SiGeC2 (space group Pmn21) was studied in GFN1-xTB (tight binding), where its bulk modulus B equals 175 GPa.

Pt3Ni (space group R-3m) was studied in HSE06, where its calculated band gap equals 0.0 eV.

Within r²SCAN, Ti5TaIr2 (space group P-4m2) is found to have a density of states within about 0.4 eV of the Fermi energy of 1.088 states/eV per atom.

Within r²SCAN, SrMgIrO6 (space group P312) is found to have an average volume per atom of 14 Å³ per atom.